When Hf3Zr3Os4Hg3 (space group I4mm) is calculated with r2SCAN meta-GGA, the density ρ is 14.67 g/cc, the energy above the convex hull of competing phases is 24 meV per atom, the energy of cohesion is 5.89 eV per atom and the N(EF) is 0.44 per eV per atom.
When the (11-1) surface of yttrium palladium germanide (Y2PdGe6) (space group C2/m, #12) is calculated with r2SCAN meta-GGA, the γ_surf is 1.1 J/m².
We ran r2SCAN meta-GGA on NbFeAl intermetallic (space group Imma, #74) and found that its formation enthalpy is -0.3 eV per atom.
We ran r2SCAN meta-GGA on the As3 Hf6 Rh7 Te4 (3-1-21) surface (space group R3, #146) (remark: may be polar) and found that its γ_surf is 1.5 J/m².
We ran r2SCAN, with faces that a learned potential relaxed and DFT didn't on Fe3Hg intermetallic (space group P42/mcm, #132) and found that its E_f (5 nm NP, from slabs relaxed by MLIP, not DFT) is 0.391 eV per atom.
We ran r2SCAN meta-GGA on the (010) surface of iridium tungsten oxide (Ir2W3O12) (space group Cmm2, #35) and found that its molecular CO2 adsorption energy (DFT, r2SCAN) is -0.83 eV.
When the (021) surface of hafnium zirconium nitride (Hf5Zr3N2) (space group Ibam, #72) is calculated with r2SCAN meta-GGA, the Ead of F using r²SCAN is -2.64 eV.
When thallium titanium oxide (Tl2TiO3) (space group Cmcm, #63) is calculated with r2SCANh, the theoretical smallest valence-to-conduction band separation at the same k-point is 3.29 eV, the bandgap calculated with spin–orbit coupling (SOC) is 2.66 eV, the density ρ is 8.25 g/cc and the energy above the convex hull of competing phases is 85 meV per atom.
When sodium indium oxide (Na5InO4) (space group Pmmn, #59) is calculated with HSE06 hybrid DFT, the atomic volume is 15 Å³ per atom.
We ran r2SCAN meta-GGA on indium tungsten nitride (InW2N3) (space group P-6m2, #187) and found that its density ρ is 12.17 g/cc, its energy above the convex hull of competing phases is 18 meV per atom, its energy of cohesion is 5.90 eV per atom and its N(EF) is 0.23 per eV per atom.
When MgCN2 (space group R-3m) is calculated with r2SCAN0, the theoretical smallest valence-to-conduction band separation at the same k-point is 6.94 eV, the density ρ is 2.49 g/cc and the energy above the convex hull of competing phases is -314 meV per atom.
We ran r2SCAN meta-GGA on yttrium technetium silicide (YTcSi2) (space group Cmcm, #63) and found that its formation enthalpy is -0.5 eV per atom.